Simulation summary

According to r2SCAN, TiVB<sub>2</sub> (#11) (m/n superlattice, m = 4, n = 4) has a mass density of 5.101 g/cm³, a mean NN distance of 2.034 Å, a lattice parameter a of 5.875 Å, a lattice constant b of 3.002 Å, a cell length c of 8.891 Å and an angle between the a and c axes of the conventional cell of 90.09 deg. According to r2SCAN+D4, SrInBi<sub>2</sub> (#123) has a density of states within about 0.4 eV of the Fermi energy of 0.391 states/eV per atom. At the LDA level, Ti2Pt2CuPdAu2 (P-4m2) (2 + 2 superlattice) (remark: doubtful: it includes the strain energy of another functional's geometry) shows a ΔH<sub>f</sub> of -0.6 eV/atom. According to HISS, Mo2RuPtSi2 (P2_1/c, monoclinic) (2/2 SL) (remark: doubtful: the cell isn't fully relaxed) has a density of states within about 0.4 eV of the Fermi energy of 0.390 states/eV per atom. At the RPA@r2SCAN level, VCo3 (Pm-3m) shows a ΔH<sub>f</sub> of -0.1 eV/atom. At the AM05 level, TaVPd (P21/m) (2 + 2 superlattice) shows a theoretical E<sub>g</sub> of 0.0 eV. According to PBEsol, TaNbWAl (#123) (m/n superlattice, m = 4, n = 4) has a cell volume per atom of 17 Å³/atom. At the CAM-B3LYP level, ordered Zn<sub>0.5</sub>Cd<sub>0.5</sub>Se<sub>0.25</sub>Te<sub>0.75</sub> (#160) (m/n superlattice, m = 4, n = 4) shows a reflectance (589 nm) of 17.09 %, an optical constant n at 589 nm of 2.409, an extinction coefficient at 589 nm of 0.000, an optical constant n at 193 nm of 3.129 and an extinction coefficient at 193 nm of 1.228. At the r2SCAN level, CuIrAl<sub>4</sub> (#123) (m/n superlattice, m = 1, n = 1) shows a ΔH<sub>f</sub> of -0.5 eV/atom. According to SCAN+rVV10, a sheet of PbAt<sub>2</sub> has an electron affinity of 3.9 eV. At the r2SCAN level, Sc<sub>2</sub>RuCu (#225) shows a density of states within about 0.4 eV of the Fermi energy of 0.513 states/eV per atom. According to PBEsol+D3, ordered Mg<sub>0.75</sub>Zn<sub>0.25</sub>Se (#215) has a hole effective mass m<sub>h</sub>* harmonically averaged over directions of 0.420 m₀, a polycrystalline shear modulus in the Voigt-Reuss-Hill approximation of 16.83 GPa, a modulus of elasticity (Hill average) of 45.91 GPa, an elastic tensor component C<sub>11</sub> of 69.16 GPa, an elastic tensor component C<sub>12</sub> of 49.86 GPa and an elastic tensor component C<sub>44</sub> of 24.42 GPa.